We ran r²SCAN + one-dimensional multiphonon theory with HSE06 coupling on P on Si's site next to a vacancy of N in β-Si3N4 (P63/m) (on the N site with 3 Si neighbours at a mean 1.74 Å, net spin 0 μB at charge 0 and 1 μB at charge -1) (remark: one charge is never the lowest (negative U); from an extrapolated curve; other routes probably dominate; such values missed their lab check badly, and real capture can be far faster) and found that its direct multiphonon capture cross-section at 300 K (hole capture at charge -1) is 9.1e-24 cm².
When an O atom (of a hydroxyl; neighbours Zn at 2.10 Å (which has 5 O), In at 2.21 Å (4 O), In at 2.30 Å (6 O); H at 0.968 Å; 0.97 Å from the defect) at interstitial H (charge -1; as a hydroxyl; nearest metals Zn at 2.4 Å, Zn at 2.7 Å, In at 2.7 Å, In at 2.9 Å and In at 2.9 Å) in amorphous 3:1:1 indium-gallium-zinc oxide is calculated with HSE06 ΔSCF on r²SCAN geometries (remark: a learned potential made the glass; metals trap two of the electrons, and in HSE06 such forms are almost never as stable as charge +1; includes a lasting rearrangement of the glass; without the cell's charged background, about 0.2 eV higher per unit of positive charge), the core-level O 1s binding-energy shift (relative to its element's mean in the defect-free film) is 1.70 eV.
When interstitial O near the interface of SiO2 on 4H-SiC(11-20) (0.0 Å into the amorphous SiO2 from interface 1, bonded to 3 Si at charge +2, bonded to 2 Si at charge -2) is calculated with hybrid DFT (HSE06) (remark: one site in one model; includes a wider rearrangement of the stack; the defect moves or rebonds away from this site; its depth differs with its charge; this method missed its lab check), the transition level above valence band of 4H-SiC (+2/0) is 1.03 eV, the transition level below conduction band of 4H-SiC (+2/0) is 2.11 eV, the transition level above valence band of amorphous SiO2 (+2/0) is 3.44 eV and the transition level below conduction band of amorphous SiO2 (+2/0) is 4.04 eV.
We ran RPBE//rev-vdW-DF2 on CH₂N* → HCN* + H* on Al-terminated θ-CuAl₂(001) with 8.2 N/nm² preadsorbed (1.46 nm² cell) (remark: the layer has a lower arrangement that the search missed; the surface itself rearranges; the layer rearranges into a higher form than its reference, and a lower one may exist; the search may have missed a lower arrangement of the layer; may include a further rebuilding of the surface) and found that its energy of the transition state less that on the clean surface, both relative to the gas is -0.29 eV.